Simulation summary

ZnMn2SiS5 in P2_1 by r2SCAN+rVV10 => volume 21.2 Å³/atom
Sr3Tc4O12 in R-3m by r2SCAN => formation energy -2.23 eV/atom
(0001)-oriented rhombohedral dibismuth tritelluride surface by r2SCAN+rVV10 => ionization potential 5.66 eV [lab value: Bi2Te3 (R-3m): ionisation energy = 5.3 eV (photoemission threshold)]
V2WO7 in P2_1/c by r2SCAN+U+rVV10 => formation energy -2.33 eV/atom
K2Cd4MnO4(ClO4)(OH)8 in P1 by HSE06 => computed band gap 1.76 eV
ZrRu2O7 in P2_1 by r2SCAN+rVV10 => volume 11.1 Å³/atom
Cu3NiO4(O2) in C2/c by r2SCAN+U => computed least direct gap 0.22 eV
iron dibromide in Pnma by r2SCAN+U+rVV10 => computed band gap 3.04 eV